formula & space group & case & theory & remark & total spin magnetic moment of the cell [μB] \\
\hline
LiAg$_3$I$_4$ (lithium silver iodide) & P$\bar{4}$3m & Cd-for-Li substitution, 1 in 4 & HSE03 & doubtful & 1 \\